DFT results

r²SCAN run on Ca3HfZr2N6 [C2/m] finished: hole mass (harmonic mean over directions) = 0.407 m_e
GLLB-SC run on Mg2Hg2TeSe3 [Pm] (remark: doubtful) finished: hole mass (harmonic mean over directions) = 0.310 m_e
r²SCAN run on K6H4ClF [C2/m] (remark: doubtful) finished: hole mass (harmonic mean over directions) = 3.284 m_e
optPBE-vdW run on Pb5SSe2Te2 [C2/m] finished: hole mass (harmonic mean over directions) = 0.151 m_e